Calculated properties

HSE06-D3(BJ)//r2SCAN+rVV10 run on pristine (110) facet of rutile-phase GeO2, etch step *OH + *OH → *O + H2O(g) (H2O forming from OH and a neighbouring OH; once the site has reacted with 2 HF), 1.07 nm² surface cell (remark: not checked against measurements; sensitive to the slab's thickness; the initial surface may have a lower form) finished: rxn energy (to sep. products) = 3.23 eV, ΔEr with products still adsorbed = 1.39 eV
r2SCAN+rVV10 run on β-Si3N4(0001) with 6.0 NH2 and 6.0 NH per nm², loss peak (mostly the antisymmetric N-C stretch of CH3 bonded to N) in the infrared difference spectrum (after less before, reacting groups only, field normal to the surface, 20 cm-1 line width) of the step N-Hf(NH2)(NMe2)2* + NH3 → N-Hf(NH2)2(NMe2)* + HNMe2 (earlier: Hf(NMe2)4 binds at N-H and loses NMe2 as HNMe2, then NH3 replaces the grafted group's NMe2 with NH2, releasing HNMe2), 1.5 nm² cell (remark: such values missed their lab check in r2SCAN+rVV10; the product may have lower forms) finished: harmonic frequency ω = 1173 cm^-1
r2SCAN+rVV10 run on substrate-free Hf0.5Zr0.5O2 film 6 cation layers thick, cut parallel to the (100) plane of the non-polar Pbcn crystal, indices based on a 4.9 × 5.7 × 5.2 Å unit cell, alternating Hf/Zr layers, 1 NH substituted for O per 30 Å² on each side (remark: not checked against measurements; it may have no barrier to the lower form; sensitive to the arrangement of H; only metastable) finished: absolute vacuum-level difference between the two surfaces = 0.00 eV
HISS run on an N dangling bond (backed by two Si and one Ga) with added F near the interface of Si3N4 on the polar faces of Al0.25Ga0.75N, 1.3 Å into the amorphous Si3N4 from interface 1, the metal face, (0001), of Al0.25Ga0.75N against Si3N4 (remark: one site in one model; the carrier is trapped on other atoms nearby; the site was built around H, so may be tight; a lower structure may be missing; the passivant also bonds to other atoms; not checked against measurements) finished: dissociation energy for release of a free F atom, defect charge q = 0 in both initial and final states = 1.64 eV
r2SCAN+rVV10 run on dimer-reconstructed Si(100)-(2×1) surface with each dimer atom capped by one F, etch step (*Si)2(*SiF)SiF + Br(g) → (*Si)2SiBrF + *SiF• (Br• breaking the Si-Si dimer bond), 1.18 nm² surface cell finished: Si-Br distance of the newly formed bond in the product = 2.23 Å
rev-vdW-DF2 run on bare Co(0001), ordered monolayer of the phosphonic acid C18H39O3P (R-PO(OH)2 → RPO3H* + ½ H2, R = octadecyl), 4.76 molecules per nm², 1 per cell (remark: this kind of calculation missed its lab check; such changes were mostly too negative) finished: change in work function after coating (Δφ) = -1.62 eV
optB88-vdW//rev-vdW-DF2 run on the reaction H2* + Cl* → HCl* + H* on Si-terminated NiSi2(111) precovered with 9.5 Cl per nm², 1.15 nm² cell (remark: the same calculation in rev-vdW-DF2 missed its lab check on clean surfaces' barriers; the barrier may be too high, as the path starts above the reactants' lowest state; the surface itself rearranges; the layer rearranges into a higher form than its reference, and a lower one may exist; DFT didn't follow the whole path) finished: ΔΔE_TS (covered − clean, each vs. gas phase) = 1.81 eV
r2SCAN+rVV10 run on Si0.5Ge0.5(100), with OH on each dimer's Si and H on its Ge, on alternate sides of the row, surface Si atom (bonded to Si and 2 Ge, and to C of the adsorbate; 1.5 Å below the adsorbate-free surface's top heavy atom) beside reacted AlEt3 (split into C4H11AlO (with OH from the slab, with no bond to the surface) and C2H5 (on Si)), coverage 0.82 per nm² (remark: one random arrangement of the alloy; other products may be lower) finished: d_Si-Si = 2.37 Å, smallest bond length d(Si–Ge) = 2.41 Å, maximum Si–Ge bond length = 2.45 Å, Si(surface)-C(adsorbate) bond distance = 1.91 Å
RPBE on r2SCAN geometries run on Bi substituting for Ru in amorphous Ru50Ti50, mean of the per-site values (remark: not checked against measurements; a learned potential made the glass; some hops end in hardly any well; only 2 sites gave a value; sites were chosen for an easy hop of the host's atom) finished: energy barrier for hopping into an adjacent Ru vacancy = 0.37 eV
DFT (r2SCAN) run on cubic Y2O3 [Ia-3], N on O's site next to Si on Y's site, charge +2, C1 symmetry, local vibrational mode: the highest of 5, shared by the defect's Si and N (remark: its lab check passed, but had no case like this) finished: harmonic vibrational frequency shift on substituting ³⁰Si for the defect's ²⁸Si = -9.3 cm^-1, harmonic ¹⁴N → ¹⁵N isotope shift for the defect N atom = -16.6 cm^-1, harmonic wavenumber shift Δν for ¹⁸O-for-¹⁶O substitution at one oxygen atom 1.67 Å from the defect's silicon = -1.5 cm^-1
HSE06-D3(BJ) on r2SCAN+rVV10 geometries run on one F atom on free-standing pristine monolayer 1H-WSe2, where it lands finished: net spin moment = 1 μ_B, calculated HOMO–LUMO gap at the Γ point in a periodic sheet of 81 atoms = 0.91 eV
RPBE//rev-vdW-DF2 run on H adatom on Mo(110) already carrying 5.3 I atoms/nm², surface cell area 1.12 nm² (remark: the same calculation in rev-vdW-DF2 missed its lab check on clean surfaces) finished: formation energy with H2(g) as the reference state = -0.47 eV, adsorption energy relative to that on the clean surface (positive = destabilized) = 0.11 eV
RPBE + harmonic transition-state theory on rescaled r2SCAN geometries and vibrations run on MoSi2 [I4/mmm], O migration by the interstitial mechanism, in the fastest direction, within the (001) plane, under 1 bar of O2, as if the solution stayed dilute and no compound formed (remark: not checked against measurements) finished: common logarithm of the permeability coefficient in atoms per metre per second at 100 °C = -13.1, common logarithm of the permeability coefficient in atoms per metre per second at 400 °C = 0.9, common logarithm of the permeability coefficient in atoms per metre per second at 800 °C = 7.5
r2SCAN on r2SCAN+rVV10 geometries run on Mn-doped 2H-WSe2 (P63/mmc) with 4.17% of W sites substituted (6.7×10²⁰ cm⁻³), bulk layered, fixed cell of the undoped crystal (r2SCAN+rVV10), periodic neutral dopants, C2v site, SOC excluded (remark: not checked against measurements; another form is close in energy, and other methods may prefer it; the valence band edge is ill-defined) finished: calculated mean energy of the second-lowest majority-spin impurity band in the gap above the valence band edge = 0.80 eV, calculated second-lowest majority-spin in-gap impurity band bottom above the VBM = 0.58 eV, calculated E_top − E_VBM of the second-lowest majority-spin impurity band in the gap = 1.03 eV, filling fraction of the second-lowest in-gap impurity band in the majority-spin channel = 0.0 %, Mn projection of the second majority-spin impurity band up from the bottom of the gap = 29 %, fraction of the second-lowest majority-spin in-gap impurity band localized on the neighbors of Mn = 28 %
HSE06 on r2SCAN geometries run on amorphous In-Ga-Zn oxide (In:Ga:Zn = 1:3:2), In atom (bonded to 6 O; 3.65 Å from the defect) at an O vacancy (charge 0; the missing O was bonded to 2 Ga and 1 Zn; nearest metals Ga at 1.5 Å, Ga at 1.5 Å, Zn at 2.0 Å, Ga at 2.9 Å and Zn at 3.5 Å) (remark: such values missed their lab check, which had only other elements; a learned potential made the glass) finished: quadrupole coupling constant C_Q of ¹¹⁵In = 120 MHz
rev-vdW-DF2 run on bare Al(111), ordered monolayer of the carboxylic acid C13H26O2 (R-COOH → RCOO* + ½ H2, R = dodecyl), 4.15 molecules per nm², 2 per cell (remark: not checked against measurements) finished: work function of the unfunctionalized surface = 4.23 eV
DD-PBE0 on HSE06 geometries run on zircon-type hafnium(IV) silicate, La_Hf–La_Hf complex, spin-1/2 defect with charge -1, near-C_2h configuration finished: net unpaired spin on all hafnium atoms combined = -0.01 electrons, net unpaired spin on all lanthanum atoms combined = 0.02 electrons, net unpaired spin on all oxygen atoms combined = 1.01 electrons, net unpaired spin on all silicon atoms combined = -0.02 electrons
harmonic transition-state theory on RPBE//rev-vdW-DF2 run on reaction Sc(Me-amd)Cp2* → Sc(cyclo[CCHCHCHCH])(Me-amd)(Cp)* + H* on Sc/Si-terminated ScSi(010) (axes c < a < b), Me-amd: N,N'-dimethylacetamidinate (remark: an adsorbate's ring lies on the surface, and has nearly left its metal) finished: log10 of the forward rate constant in s⁻¹ at 200 °C = 4.9, log10 of the forward rate constant in s⁻¹ at 300 °C = 6.4, log10 of the forward rate constant in s⁻¹ at 400 °C = 7.5, log₁₀(k_−1/s⁻¹), reverse step, per site with θ = 1 for each reacting adsorbate, T = 300 °C = 2.2
PBEsol on HSE06 geometries run on 4H-SiC [P63mc], P on Si's site next to interstitial F, 4H polytype, charge +1, spin 1/2, on the quasi-cubic site of Si, about C1 symmetry, nucleus: C with 1 P at 1.77 Å, 2 Si at 1.83 to 1.90 Å and 1 F at 2.02 Å, with the most spin (remark: this charge is never the stable one) finished: isotropic HFCC for ¹³C = 61.5 MHz, b(¹³C) (where A∥ = a + 2b) = 58.5 MHz, Voronoi spin population of the atom = 0.598 electrons
rev-vdW-DF2 run on α-cristobalite SiO2(101) with 4.9 single silanols per nm², band of the Si-O stretch of OH bonded to Si (mixed with the bend of OH bonded to Si; motion of the slab's own bonds; the highest in wavenumber of 3 such; one mode per cell) at the reacting site after the step O-HfBr3* + H → O-HfBr2* + HBr (earlier: HfBr4 binds at O-H and loses Br as HBr), 1.6 nm² cell (remark: the product may have lower forms) finished: bond length averaged over the stretching bonds = 1.633 Å
rev-vdW-DF2 run on bare CoSi2(111), ending in a Si-Co-Si trilayer, ordered monolayer of the thiol C8H18S (R-SH → RS* + ½ H2, R = octyl), 4.1 molecules per nm², 2 per cell (remark: this kind of calculation missed its lab check; such tilts were far too large) finished: average chain tilt angle with respect to the surface normal = 41 degrees
rev-vdW-DF2 run on SiH3Cl adsorbed on O-precovered (17.0 nm⁻²) Si-terminated Mo3Si(110), surface cell area 1.35 nm² (remark: the surface itself rearranges; the layer rearranges into a lower form than its reference; it may split as it lands; the search may have missed a lower arrangement of the layer; may include a further rebuilding of the surface) finished: net Bader charge of the adsorbate = 0.06 e, adsorption-induced work function change = -0.38 eV, ω_max of the adsorbate (harmonic) = 2221 cm^-1
PBEsol on HSE06 geometries run on α-Al2O3 [R-3c], La on Al's site next to interstitial H, charge 0, spin 1/2, about C1 symmetry, nucleus: O with 4 Al at 1.88 to 2.02 Å and 1 H at 2.00 Å, 2.0 Å from the atom with the most spin (remark: this charge is never the stable one) finished: isotropic ¹⁷O hyperfine constant A_iso = -44.0 MHz, anisotropic ¹⁷O hyperfine coupling constant b (A∥ = a + 2b) = -10.3 MHz, ¹⁷O quadrupole coupling constant = 1.96 MHz, Voronoi spin population of the atom = 0.060 electrons
r2SCAN+rVV10 run on otherwise clean (10-10)-oriented GaN surface, reaction OH* + H* → O* + H2(g) (elimination from an adsorbed fragment; the group's H leaves with the other site's H, and its O atom bonds to that site) at two bonded surface atoms (Ga-OH and N-H), 1.32 nm² surface cell (remark: not checked against measurements) finished: forward reaction barrier, Ea,fwd = 4.76 eV, reverse activation barrier with an intermediate as starting state = 0.69 eV
rev-vdW-DF2 run on S vacancy filled by NH3 in a freestanding 2H-WS2 monolayer (remark: the same atoms are lower as another defect; a lower bound, as the guest's own compounds aren't counted; not checked against measurements) finished: ΔHf of the neutral defect, W-rich, N referenced to N2 gas and H to H2 gas = 0.83 eV, ΔHf of the neutral defect, S-rich, N referenced to N2 gas and H to H2 gas = 2.08 eV
LAK on r2SCAN geometries run on am-Ga2O3, Ga atom (bonded to 5 O; 3.28 Å from the defect) at an O vacancy holding two H (charge 0; as two H on metals; the missing O was bonded to 3 Ga; nearest metals Ga at 1.9 Å, Ga at 2.2 Å, Ga at 2.6 Å, Ga at 2.7 Å and Ga at 2.9 Å) (remark: such values missed their lab check; a learned potential made the glass; the sign means little, as η is near 1) finished: nuclear quadrupole coupling constant C_Q of ⁷¹Ga = -11.8 MHz
RPBE on r2SCAN geometries run on Ti2N [P42/mnm], Zn migration by the vacancy mechanism, on Ti's site, paired with a vacancy of Ti (remark: the same calculation in r2SCAN missed its lab check) finished: activation energy for diffusion with a frozen-in vacancy concentration = 1.82 eV
r2SCAN+rVV10 run on In2O3 in non-crystalline form, reaction In-O + HBr → In-Br + H-O of one molecule with one In-O bond, attack at the In of one InO6 unit, on a typical 2.24 Å bond whose leaving O is shared by 4 In at 90°, 110° and 167° to it (remark: a learned potential made the glass; other bonds change too; the molecule falls apart with no barrier; the energy may include a settling of the glass) finished: ZPE correction to ΔE_rxn (relative to the separated gas molecule and glass) = 0.19 eV
DFT (r2SCAN) run on zinc-blende gallium monoarsenide [F-43m], Mg_Ga–S_As complex, defect charge of 0 (remark: such values missed their lab check, which had only other elements; one k-point can split like atoms by about 0.3 eV) finished: initial-state Ga 2p core-level binding-energy shift relative to the perfect crystal, averaged over 3 atoms 3.0 Å from the defect center = 0.47 eV, initial-state Ga 2p core-level binding-energy shift relative to the perfect crystal, averaged over 2 atoms 4.3 Å from the defect center = -0.11 eV
RPBE on r2SCAN geometries run on RuSi [Pm-3m], Co on Ru's site (remark: not checked against measurements; a structure wasn't relaxed in its final electronic state) finished: solution energy of Co relative to bulk Co and bulk Ru = 0.89 eV
r2SCAN+rVV10 with HSE06 band edges run on Ge4Se3S [P-1], interstitial P, an ordered alloy, in the growth that favours it most, with chemical potentials relative to the elements of -0.09 eV for P (remark: a lower state may be missing; not checked against measurements) finished: energy of formation for net charge +3 with the electron chemical potential at the VBM = 1.39 eV, energy of formation for net charge +2 with the electron chemical potential at the VBM = 1.46 eV, energy of formation for net charge +1 with the electron chemical potential at the VBM = 1.64 eV, energy of formation for net charge 0 with the electron chemical potential at the VBM = 1.79 eV, energy of formation for net charge -1 with the electron chemical potential at the VBM = 1.83 eV, energy of formation for net charge -3 with the electron chemical potential at the VBM = 5.60 eV
r2SCAN+rVV10 run on Au(100) + 17.8 Cl/nm² (adsorbed on the bare surface), 1.34 nm² surface cell (remark: a lower structure may exist; a rebuilt layer, which a real surface needn't reach; from a provisional projection) finished: initial-state average ICOHP of the back bonds to Au left unbroken, for surface Au that gains 1 added Cl neighbours = -0.67 eV, final-state average ICOHP of the unbroken back bonds to Au of surface Au atoms having 1 added Cl neighbours = -0.78 eV